First-principles data

formula	system	method	H-H distance in the transition state (breaking bond) [Å]	magnitude of the transition state's imaginary frequency (rigid slab) [cm-1]	net Bader charge on the adsorbate in the transition state [e]
H₂* dissociation to 2 H* on PF₃/Ru(0001) at a coverage of 2.9 PF₃/nm²	1.02 nm² surface supercell	rev-vdW-DF2	1.21	778	-0.11